First-principles data

Cs2RbFeF6 (Fm-3m), (110) surface, 13.0 Å film
functional: r2SCAN meta-GGA
surface energy per unit area: 0.33 J/m²

(010)-oriented Rh6Mg5Si surface (Cmmm), d_slab = 12.9 Å
functional: SevenNet-0 (machine-learned potential)
surface energy per unit area: 1.76 J/m²

(101)-oriented AgCoHf4 surface (P4/mmm), d_slab = 9.1 Å
functional: MACE-MPA-0 (machine-learned potential)
surface energy per unit area: 1.85 J/m²

(001)-oriented FeMn2 surface (C2/m), d_slab = 11.2 Å
functional: MEAM (force field)
surface energy per unit area: 1.84 J/m²

MgZr3Co2 (P4/mmm), (101) surface, 11.8 Å film
functional: EAM (force field)
surface energy per unit area: 1.79 J/m²

(010)-oriented AlHg2KS4 surface (I222), d_slab = 11.2 Å
functional: PET-OMAD-S (machine-learned potential)
surface energy per unit area: 0.15 J/m²

(110)-oriented Cu2Nb3 surface (I4/mmm), d_slab = 4.6 Å
functional: GGA-PBEsol
surface energy per unit area: 2.13 J/m²

(010)-oriented Al2CuPd2Y3Mg surface (Amm2), d_slab = 18.5 Å
functional: rMS-RPBEl
remark: doubtful: it includes the strain energy of another functional's geometry
surface energy per unit area: 1.42 J/m²

(100)-oriented UPAs surface (P4/nmm), d_slab = 7.6 Å
functional: GGA-PBEsol
surface energy per unit area: 1.62 J/m²

(110)-oriented CsCl-type AuSc surface, d_slab = 4.7 Å
functional: PET-MAD-S 1.6 (machine-learned potential)
surface energy per unit area: 1.20 J/m²

CsTlO2 (R-3m), (11-20) surface, 3.5 Å film
functional: MACE-MPA-0+D3(BJ) (machine-learned potential)
surface energy per unit area: 0.30 J/m²

(100)-oriented Cd3Mg2Te5 surface (Imm2), d_slab = 9.2 Å
functional: MACE-MPA-0 (machine-learned potential)
surface energy per unit area: 0.21 J/m²

(11-20)-oriented Zn2Cd2S3Se surface (R3m), d_slab = 4.0 Å
functional: DFT-LDA
remark: doubtful: it includes the strain energy of another functional's geometry
surface energy per unit area: 0.51 J/m²

(001)-oriented AlNaSe2 surface (C2/m), d_slab = 11.3 Å
functional: HSE06 hybrid DFT
surface energy per unit area: 0.45 J/m²

(110)-oriented Ti3GeC surface (Cmcm), d_slab = 9.1 Å
functional: GGA-PBEsol
surface energy per unit area: 2.74 J/m²

Ti2Rh (Cmcm), (001) surface, 8.7 Å film
functional: r2SCAN+D3(BJ)-ATM
remark: doubtful: it includes the strain energy of another functional's geometry
surface energy per unit area: 2.30 J/m²

(010)-oriented Ru3TiP2 surface (Pmc2_1), d_slab = 13.6 Å
functional: DFT-LDA
remark: doubtful: it includes the strain energy of another functional's geometry
surface energy per unit area: 2.72 J/m²

(11-20)-oriented HgMgS2 surface (R-3m), d_slab = 7.9 Å
functional: DFT-LDA
remark: doubtful: it includes the strain energy of another functional's geometry
surface energy per unit area: 0.45 J/m²

(100)-oriented AlZn surface (P4/nmm), d_slab = 4.2 Å
functional: HISS
remark: doubtful: it includes the strain energy of another functional's geometry
surface energy per unit area: 1.07 J/m²

(001)-oriented Pb2SSe surface (P4/nmm), d_slab = 12.3 Å
functional: HSE03
remark: doubtful: it includes the strain energy of another functional's geometry
surface energy per unit area: 0.13 J/m²

TaMoNiAl (F-43m), (110) surface, 10.8 Å film
functional: HISS
remark: doubtful: it includes the strain energy of another functional's geometry
surface energy per unit area: 2.63 J/m²

(110)-oriented PtSi2 surface (Pnnm), d_slab = 12.3 Å
functional: GGA-PBEsol
surface energy per unit area: 1.42 J/m²

(11-20)-oriented Ge2STe surface (R3m), d_slab = 4.0 Å
functional: MACE-MPA-0 (machine-learned potential)
surface energy per unit area: 0.13 J/m²

(110)-oriented CuPd3Pt2 surface (P4/mmm), d_slab = 7.8 Å
functional: vdW-DF3-opt2
remark: doubtful: it includes the strain energy of another functional's geometry
surface energy per unit area: 2.01 J/m²

(10-10)-oriented CuNi2Co2 surface (P-3m1), d_slab = 4.3 Å
functional: EAM (force field)
surface energy per unit area: 2.17 J/m²

(110)-oriented monoclinic zirconia surface, d_slab = 3.6 Å
functional: HSE06 hybrid DFT
surface energy per unit area: 1.08 J/m²
measured: ZrO2 (monoclinic, P21/c): mean surface energy 2.9 J/m² (surface enthalpy, hydrated surface, averaged over facets, calorimetry on nanoparticles)

(010)-oriented Na3Fr2Br5 surface (C2/m), d_slab = 9.3 Å
functional: HSE06 hybrid DFT
surface energy per unit area: 0.18 J/m²

CaPt2AlSi (P4/nmm), (100) surface, 4.1 Å film
functional: HSE12
remark: doubtful: it includes the strain energy of another functional's geometry
surface energy per unit area: 1.17 J/m²

(010)-oriented SnPb4Se2Te3 surface (Imm2), d_slab = 6.3 Å
functional: HISS
remark: doubtful: it includes the strain energy of another functional's geometry
surface energy per unit area: 0.10 J/m²

(100)-oriented PdSr3Ba surface (I4mm), d_slab = 6.0 Å
functional: BLYP
remark: doubtful: it includes the strain energy of another functional's geometry
surface energy per unit area: 0.37 J/m²

LiSrP (P-6m2), (11-20) surface, 6.4 Å film
functional: GGA-PBEsol
surface energy per unit area: 0.99 J/m²

(010)-oriented BiGaO4 surface (Cmmm), d_slab = 10.1 Å
functional: GGA-PBEsol
surface energy per unit area: 0.62 J/m²